Computed values

Formula; Space group; Theory; Result; measured
Rb2InBr5; Cmcm; r2SCAN+rVV10; "density ρ 3.85 g/cm³; signed distance to the hull of all other phases (positive above) 30 meV atom⁻¹; E_coh 2.98 eV/atom"; -
K2SnBr6; P-31m; hybrid DFT (HSE06); calculated VBM–CBM gap 2.83 eV; -
CsCoPdF5; Imma; r2SCAN+rVV10; volume per atom 15.8 Å^3/atom; -
AuMoO2F4; P-1; DFT (r2SCAN); volume per atom 14.8 Å^3/atom; -
ordered CsCaBr₀.₅Cl₂.₅; P4/m, no. 83; r2SCAN+rVV10; volume per atom 31.7 Å^3/atom; -
ZrMn₆P₄; P-6m2, no. 187; DFT (PBE); volume per atom 12.2 Å^3/atom; -
AgCo₂SeCl₃; P222₁, no. 17; DFT (r2SCAN); "maximum altermagnetic spin splitting 0.39 eV; mean altermagnetic band splitting 0.071 eV; E(lowest non-altermagnetic order) − E(lowest altermagnetic order) 5.0 meV per magnetic atom"; -
monoclinic BaCO3; P21/m; DFT (r2SCAN); formation energy from the elements -2.44 eV/atom; BaCO3 (witherite, Pnma): formation enthalpy = -1216.3 kJ/mol (298 K)